{"compound": "ZnSe2(110) [Pa-3]/Gd2O3(110) [Ia-3] stack", "method": "r2SCAN+rVV10", "work of separation [J/m²]": 0.80, "shortest distance across [Å]": 1.85, "interface dipole [eV]": 1.65}
{"compound": "Mo2N(001) [I41/amd]/TiAl3(001) [I4/mmm] stack", "method": "r2SCAN+rVV10", "work of separation [J/m²]": 3.70, "shortest distance across [Å]": 2.11, "contact potential [eV]": -0.60}
{"compound": "Pb(001) on a HfO2(111) (baddeleyite structure) substrate", "method": "r2SCAN+rVV10", "remark": "this method failed a lab check: a work of adhesion's change between two substrates", "work of separation [J/m²]": 0.38, "work of adhesion (at most twice the metal's surface energy) [J/m²]": 0.38, "contact angle [degrees]": 100}
{"compound": "Fm-3m ZrC(100) on P21/c SrBiO3(010)", "method": "r2SCAN+rVV10", "remark": "this method failed a lab check: work of separation", "work of separation [J/m²]": 2.16}